MoWTaP3 (space group Cm, No. 8)
functional: DFT (PBE)
d_min(P–first shell): 2.462 Å
longest P bond length in the first coordination shell: 2.513 Å

Nb8AsP7 (space group C2, No. 5)
functional: DFT (PBE)
d_min(P–first shell): 2.522 Å
longest P bond length in the first coordination shell: 2.576 Å

NiFeP2Br2 (space group Pm, No. 6)
functional: DFT (PBEsol)
d_min(P–first shell): 2.153 Å
longest P bond length in the first coordination shell: 2.204 Å

Ga3AlIn4N7P (space group Pm, No. 6)
functional: DFT (PBE)
d_min(P–first shell): 2.281 Å
longest P bond length in the first coordination shell: 2.468 Å

GaPN2O (space group Cm, No. 8)
functional: DFT (PBEsol)
d_min(P–first shell): 1.567 Å
longest P bond length in the first coordination shell: 1.670 Å

Nb4AsP3 (space group Cm, No. 8)
functional: DFT (PBE)
d_min(P–first shell): 2.538 Å
longest P bond length in the first coordination shell: 2.575 Å

GaAl2P3 (space group Cc, No. 9)
functional: DFT (PBEsol)
d_min(P–first shell): 2.358 Å
longest P bond length in the first coordination shell: 2.368 Å

CoAsP (space group P21)
functional: DFT (PBE)
d_min(P–first shell): 2.233 Å
longest P bond length in the first coordination shell: 2.398 Å